First-principles data

Calculations on Ca2NiRh3Sb4 (No. 115) with r²SCAN yield a DOS at the Fermi level of 0.55 per eV per atom.

Calculations on Rb3CaCe2Se6 (C2/m) with r2SCAN+rVV10 yield a DOS at the Fermi level of 0.91 per eV per atom.

Calculations on Pd2Se3 (No. 12) with r²SCAN yield a DOS at the Fermi level of 0.34 per eV per atom.

Calculations on Sr2LaPd4Sn3 (No. 115) with r²SCAN yield a DOS at the Fermi level of 0.49 per eV per atom.